DFT results

compound & system & functional & remark & result \\
\hline
slab of Si₀.₅Ge₀.₅(100) with OH and H bonded to the Si and Ge atoms of each dimer, respectively, on alternating sides of the row & etch step (*Ge)(*GeH)(*Si)Si(OH) + HBr(g) → (*Ge)(*GeH)(*Si)SiBr + H2O(g) (HBr replacing OH), silicon atom with starting bonds of 1.66 Å to oxygen, 2.36 Å to silicon and 2.40 and 2.47 Å to germanium, losing the 1.66 Å bond, 1.22 nm² simulation cell & HSE06-D3(BJ)//r2SCAN+rVV10 & its k-points omit Γ, so the gap may be too wide; one random arrangement of the alloy & slab LUMO energy vs. vacuum after reaction, with any gas-phase product removed -3.29 eV \\
AlN(10-10), with one NH2 on each top Al and one H on each top N & reaction N-H* + GaMe3 → N-GaMe2* + CH4 (first ligand exchange), 0.93 nm² cell & HSE06-D3(BJ)//r2SCAN+rVV10 & - & E_LUMO of the reacted slab vs. vacuum (any gas-phase product removed) -1.12 eV \\
α-cristobalite SiO2(101) with 4.9 single silanols per nm² & etch step (*O)3Si(SH) + HF(g) + H2O(g) → (*O)3SiF + H2O(g) + H2S(g) (HF replacing SH, with H2O as the proton's relay), 1.63 nm² cell & HSE06-D3(BJ)//r2SCAN+rVV10 & - & slab LUMO energy vs. vacuum after reaction, with any gas-phase product removed -1.34 eV \\
Si(111), with one H on each top Si atom & etch step (*Si)GeHCl2 + H2O(g) → *SiH + GeHCl2(OH)(g) (H2O breaking the last Ge-Si back bond), 1.15 nm² cell & r2SCAN+rVV10 & its k-points omit Γ, so the gap may be too wide & slab LUMO energy vs. vacuum after reaction, with any gas-phase product removed -3.62 eV \\
hydroxylated monoclinic HfO2(-111), with 2.3 terminal OH and 2.3 bridging OH per nm² & reaction O-H* + AlMe2(OiPr) → O-AlMe(OiPr)* + CH4 (first ligand exchange), simulation cell of area 1.31 nm² & HSE06-D3(BJ)//r2SCAN+rVV10 & - & E_LUMO of the reacted slab vs. vacuum (any gas-phase product removed) -1.58 eV \\
H-Ge(110) surface with each top Ge atom singly terminated & etch step (*Ge)(*GeH)2GeH + MeOH(g) → (*Ge)(*GeH)2Ge(OCH3) + H2(g) (MeOH replacing H), in-plane cell area of 1.36 nm² & HSE06-D3(BJ)//r2SCAN+rVV10 & its k-points omit Γ, so the gap may be too wide & slab LUMO energy vs. vacuum after reaction, with any gas-phase product removed -2.54 eV \\
β-Si3N4(0001) with 6.0 Cl and 6.0 NH per nm² & etch step (*N)2(*NH)SiCl + HF(g) + HF(g) → (*N)2(*NH)SiF + HCl(g) + HF(g) (HF replacing Cl, with a second HF as the proton's relay), 1.50 nm² cell & r2SCAN+rVV10 & one edge is a state of the slab's back & slab LUMO energy vs. vacuum after reaction, with any gas-phase product removed -1.82 eV \\
otherwise hydrogen-terminated 4H-SiC(0001̄) surface & reaction H(g) + SiH2Cl* → SiH2* + HCl(g) (abstraction by a radical) at a surface C atom, an adjacent carbon terminated by hydrogen, lateral cell area 0.98 nm² & HSE06-D3(BJ)//r2SCAN+rVV10 & its k-points omit Γ, so the gap may be too wide & E_LUMO of the reacted slab vs. vacuum (any gas-phase product removed) -2.38 eV \\
GaN(10-10), with one OH on each top Ga and one H on each top N & etch step *Ga + *OH + HF(g) → *Ga-F + H2O(g) (HF turning OH into H2O), 0.99 nm² cell & HSE06-D3(BJ)//r2SCAN+rVV10 & - & slab LUMO energy vs. vacuum after reaction, with any gas-phase product removed -3.57 eV \\